## trigonal WMoN₂ (P3m1), neutral antisite Mo on the W sublattice (site 1 of 2), in-plane strain: -2% biaxial, plane: (0001), cell size: 32 atoms, μi = μi(pure element)
rSCAN results
remark: doubtful: it includes the strain energy of another functional's geometry
formation energy: -0.24 eV

## Ca6PBiCl6 (P4/mmm), neutral Cl vacancy (site 2 of 3), 28-atom cell, from the pure elements
PET-OMat-S (machine-learned potential) results
formation energy: 4.35 eV

## pyrite-type silicon diphosphide (Pa3̄), neutral missing Si atom, P-rich case, periodic cell with 24 atoms
r2SCAN meta-GGA results
formation energy: 3.04 eV

## trigonal WMoS₂Se₂ (P3m1), neutral missing W atom (next to 6 Se), relative to the pure elements, supercell of 36 atoms
PBE+D3(BJ) results
formation energy: 4.88 eV

## trigonal TaMo₃N₄ (P3̄m1), neutral antisite Mo on the Ta sublattice, relative to the pure elements, supercell of 32 atoms
PET-OMat-S (machine-learned potential) results
formation energy: 0.75 eV

## rhombohedral Mg₂CdZnS₄ (R3m), neutral antisite Mg on the Zn sublattice, relative to the pure elements, supercell of 32 atoms
MACE-MPA-0 (machine-learned potential) results
formation energy: -1.32 eV

## cubic scandium mononitride, neutral interstitial Li atom, N-rich case, periodic cell with 32 atoms
PET-MAD-S 1.6 (machine-learned potential) results
formation energy: 2.45 eV

## tetragonal VTaC₂ (P4/mmm), neutral interstitial N atom, relative to the pure elements, supercell of 32 atoms
r²SCAN+D3(BJ)+SOC results
formation energy: 4.03 eV

## rhombohedral BST50 (BaSrTi₂O₆) (R3m), neutral missing Sr atom, relative to the pure elements, supercell of 40 atoms
DFT (PBEsol) results
formation energy: 8.87 eV

## Ba5Si3 (P4/ncc), neutral Si vacancy (next to 9 Ba), 32-atom cell, Si-rich
r2SCAN meta-GGA results
formation energy: 1.76 eV

## cubic In₄AsP₃ (P4̄3m), neutral missing P atom, relative to the pure elements, supercell of 32 atoms
DFT-LDA results
remark: doubtful: it includes the strain energy of another functional's geometry
formation energy: 2.86 eV

## defect chalcopyrite cadmium gallium telluride, neutral missing Cd atom, relative to the pure elements, supercell of 35 atoms
DFT (PBEsol) results
remark: doubtful: it includes the strain energy of another functional's geometry
formation energy: 2.29 eV

## tetragonal RuIrO₄ (P4̄2₁m), neutral missing O atom (next to 2 Ir and 1 Ru), relative to the pure elements, supercell of 24 atoms
DFT (PBEsol) results
formation energy: 3.58 eV

## monoclinic SrTaNO₂ (C2/m), neutral missing Ta atom (site 2 of 3), relative to the pure elements, supercell of 40 atoms
r2SCAN meta-GGA results
remark: doubtful: it includes the strain energy of another functional's geometry
formation energy: 15.22 eV

## monoclinic InGa₂Al₃P₆ (Cm), neutral missing Al atom (site 3 of 3), relative to the pure elements, supercell of 36 atoms
PBE+D3 results
remark: doubtful: it includes the strain energy of another functional's geometry
formation energy: 3.38 eV

## trigonal PtSeTe (P3m1), neutral antisite Se on the Te sublattice, relative to the pure elements, supercell of 27 atoms
PET-OMAD-S (machine-learned potential) results
formation energy: 0.01 eV

## Mg2PtO4 (Imma), neutral O vacancy (next to 2 Mg and 2 Pt), 28-atom cell, from the pure elements
SevenNet-0 (machine-learned potential) results
formation energy: 2.94 eV

## cubic Mg₄Ag₃Au (Im3̄m), neutral antisite Mg on the Ag sublattice, relative to the pure elements, supercell of 64 atoms
r2SCAN meta-GGA results
formation energy: 0.42 eV

## monoclinic Y₂Sc₃InN₆ (Cm), neutral antisite In on the Y sublattice (site 1 of 2), relative to the pure elements, supercell of 24 atoms
DFT (PBE) results
remark: doubtful: it includes the strain energy of another functional's geometry
formation energy: 4.09 eV

## tetragonal HgBa₂Ca₂Cu₃O₈ (P4/mmm), neutral missing Cu atom (site 2 of 2), relative to the pure elements, supercell of 32 atoms
DFT (PBE) results
remark: doubtful
formation energy: 1.60 eV

## Si2GeSn (Cm), neutral Si-on-Sn antisite (site 2 of 3), 36-atom cell, from the pure elements
revTPSS results
remark: doubtful: it includes the strain energy of another functional's geometry
formation energy: 0.00 eV

## orthorhombic WMoSe₄ (Pmmn), neutral antisite W on the Mo sublattice, relative to the pure elements, supercell of 24 atoms
rev-vdW-DF2 results
formation energy: 0.40 eV

## trigonal ScGe₂SbTe₅ (P3m1), neutral antisite Ge on the Sb sublattice, relative to the pure elements, supercell of 36 atoms
DFT (PBE) results
remark: doubtful: it includes the strain energy of another functional's geometry
formation energy: -0.10 eV

## 2H-SiC (P63mc), neutral C vacancy, under +1.5% of biaxial strain in the (0001) plane, 36-atom cell, C-rich
DFT-LDA results
remark: doubtful: it includes the strain energy of another functional's geometry
formation energy: 4.75 eV